Simulation summary

the (101) rutile-type CaCl2 surface (slab thickness = 10.4 Å) was studied in r²SCAN+D3(BJ), where its ionization energy equals 7.52 eV. Within HISS, the (100) CsNaPtAs2 surface (Cmcm) (slab thickness = 10.2 Å) is found to have an ionization energy of 2.71 eV. Within GGA-PBEsol, a film, in (110) orientation, of InMnI3 (~8 Å thick, indexed on the ordered crystal's axes, outermost I replaced by Br) is found to have an ionization energy of 5.64 eV. A film, in (010) orientation, of MgCdZnTe3 (~9 Å thick, indexed on the ordered crystal's axes, outermost Te replaced by Se) was studied in HISS, where its ionization energy equals 6.40 eV. Within rVV10, a 2D sheet of Ta2WMoO11 (R3m) (1-layer slab) (remark: doubtful) is found to have an ionization energy of 8.97 eV. the (11-20) SrAuBi surface (P63mc) (slab thickness = 7.2 Å) was studied in DFT-LDA, where its ionization energy equals 3.62 eV. the (11-20) TiSi2C3 surface (P3m1) (slab thickness = 7.8 Å) was studied in DFT-LDA, where its ionization energy equals 4.65 eV. Within HISS+SOC, the (100) CdHg2ZnS4 surface (I-42m) (slab thickness = 5.7 Å) is found to have an ionization energy of 7.25 eV. the (001) Li2Cu2TiS4 surface (I-42m) (slab thickness = 16.8 Å) was studied in r²SCAN, where its ionization energy equals 3.92 eV. A 2D sheet of Sr2TeBr2 (R-3m) (3 monolayers) was studied in r²SCAN+D3(BJ), where its ionization energy equals 6.13 eV. the (010) CuInS2 surface (Pna21) (slab thickness = 7.7 Å) was studied in HSE, where its ionization energy equals 5.96 eV. Experiment gives CuInS2 (I-42d) an ionisation energy of 5.05 eV. Within MS1, a 2D sheet of NaH3O2 (Pbca) (1-layer slab) is found to have an ionization energy of 5.81 eV. Within r²SCAN+D3(BJ)-ATM, a neutral V_S center (site 2 of 3) in a sheet of ZnPS3 (30 atoms per supercell) (remark: doubtful) is found to have an ionization energy of 6.64 eV. A Hf_Ti center in a sheet of TiS2I2 (1 of 8 replaced) was studied in TASK, where its ionization energy equals 6.19 eV. the (010) Mg2Zn3S4Se surface (Cm) (slab thickness = 3.9 Å) was studied in HSE, where its ionization energy equals 6.99 eV. Within r²SCAN+D3(BJ), the (100) InGa2P3 surface (C2/m) (slab thickness = 6.0 Å) is found to have an ionization energy of 4.81 eV. Within rVV10, a 2D sheet of Pt3SSe2Te3 (Cm) (1-layer slab) (remark: doubtful) is found to have an ionization energy of 5.91 eV. A (010) film of Ca2MnO4 (about 14 Å thick (on the ordered crystal's own axes)) was studied in HSEsol, where its ionization energy equals 5.65 eV. A film, in (010) orientation, of CaO3 (approx. thickness 9 Å, S instead of the outermost O) was studied in r²SCAN, where its ionization energy equals 6.30 eV. Within rVV10, the (100) In4GaAs2Sb3 surface (Imm2) (slab thickness = 8.9 Å) is found to have an ionization energy of 4.68 eV. Within r²SCAN, the (100) CsPbCl2Br surface (P4/mbm) (slab thickness = 7.7 Å) is found to have an ionization energy of 6.28 eV. Within HISS, the (010) surface of Pb3CdSeTe3 (Amm2) (13.2 Å film) is found to have an ionization energy of 5.11 eV. Within r²SCAN, the (11-20) BaSrBiAt surface (R3m) (slab thickness = 5.0 Å) is found to have an ionization energy of 3.64 eV. Within r²SCAN, the (110) Rb2NaRhF6 surface (Fm-3m) (slab thickness = 9.0 Å) is found to have an ionization energy of 5.42 eV. A film, in (11-20) orientation, of FrLuS2 (~8 Å thick, indexed on the ordered crystal's axes, outermost Fr replaced by K) was studied in HSE, where its ionization energy equals 5.11 eV. the (010) YWN3 surface (Ama2) (slab thickness = 14.5 Å) was studied in GGA-PBEsol, where its ionization energy equals 4.81 eV. The (010) surface of Ga2O3 (Pbcn) (10.0 Å film) was studied in HSE, where its ionization energy equals 7.71 eV. Within r²SCAN+rVV10, the (100) Fr2AgAuCl6 surface (I4/mmm) (slab thickness = 3.6 Å) is found to have an ionization energy of 6.34 eV. Within HSEsol, the (010) Cd3S2Se surface (Cc) (slab thickness = 7.3 Å) is found to have an ionization energy of 6.46 eV. Within HSE, the (010) BeCd2SeTe2 surface (Imm2) (slab thickness = 8.5 Å) is found to have an ionization energy of 5.49 eV. the (010) InGa4PAs4 surface (Imm2) (slab thickness = 8.1 Å) was studied in mTASK, where its ionization energy equals 5.07 eV. Within r²SCAN, the (010) surface of Pb4SSe3 (C2/m) (10.7 Å film) is found to have an ionization energy of 4.62 eV.